* TiMo5N6 (space group I4/mmm): vdW-DF-C09 (remark: doubtful: it includes the strain energy of another functional's geometry) enthalpy of mixing ΔH_mix from the Pm-3m end members MoN and TiN -32.93 meV atom⁻¹
* Ti5MoN6 (space group I4/mmm): TM (remark: doubtful: it includes the strain energy of another functional's geometry) enthalpy of mixing ΔH_mix from the Pm-3m end members MoN and TiN -12.00 meV atom⁻¹